Ca3Mg4La [P4/mmm], neutral Ca interstitial, 32-atom cell, from the pure elements by optB88-vdW (remark: doubtful: it includes the strain energy of another functional's geometry) -> formation energy 2.16 eV
TaMnPt<sub>2</sub> [P4/mmm], neutral antisite platinum on the manganese sublattice (Pt<sub>Mn</sub>), 32-atom cell by r²SCAN -> density of states within about 0.4 eV of the Fermi level 0.426 states/eV per atom, spin polarisation near the Fermi level -41.62 %, net spin moment of the cell 12.87 μB, largest spin moment on one atom 3.195 μB
IrO<sub>2</sub> [P4<sub>2</sub>/mnm], substitutional strontium on the iridium site (Sr<sub>Ir</sub>), 1 in 8 by HSE -> substitution energy -0.54 eV
YInSe<sub>3</sub> [R3m], 2D form, 1 layer by PET-MAD-S 1.6+D3(BJ) (machine-learned potential) -> formation energy -1.35 eV per atom
MoSi2-type Au<sub>2</sub>Al [I4/mmm] by r²SCAN -> lattice constant a 3.336 Å, lattice constant c 8.827 Å
ordered In<sub>0.4</sub>Al<sub>0.6</sub>As [Cm], neutral antisite indium on the aluminum sublattice (In<sub>Al</sub>) (site 3 of 3), 30-atom cell by HSEsol -> calculated widest gap near the Fermi level 1.661 eV, calculated gap between filled and empty levels 1.661 eV
In<sub>2</sub>Ga<sub>3</sub>N<sub>3</sub>As<sub>2</sub> [Cm] by GGA-PBEsol -> bulk modulus 105 GPa
Al<sub>2</sub>Se<sub>5</sub> [C2/m], 2D form, 1 layer by DFT-LDA -> electron affinity 4.13 eV
BaGaGeSb<sub>3</sub> [P2<sub>1</sub>/m] by MS2 -> calculated band gap 0.00 eV
NiSbTe [P213], (001) surface, 6.3 Å film by HSE -> work function 4.63 eV
Ag<sub>3</sub>Al(11-20) surface [P-6m2], 8.7 Å film by AM05 -> density of states within about 0.2 eV of the Fermi level 0.332 states/eV per atom
TiMo<sub>4</sub>S<sub>8</sub>Se<sub>2</sub>, neutral antisite selenium on the molybdenum sublattice (Se<sub>Mo</sub>) (site 3 of 4) in a sheet, 30-atom cell by GGA-PBEsol -> calculated widest gap near the Fermi level 0.640 eV, calculated gap between filled and empty levels 0.070 eV
ordered Cd<sub>0.5</sub>Hg<sub>0.5</sub>O(11-20) surface [R-3m], 7.0 Å film by DFT-LDA -> ionization potential 5.53 eV
Hf<sub>3</sub>Ti<sub>3</sub>Ge<sub>2</sub>Si [P-62m] by r2SCAN+SOC -> formation energy -0.79 eV per atom
face-centered cubic Rh by PBEsol+DMFT -> largest lasting moment of a d shell in the paramagnet 0.143 μB, largest instantaneous moment of a d shell 1.325 μB
Sr3SiO [Pnma], (100) surface, 10.6 Å film by HSE -> ionization potential 1.99 eV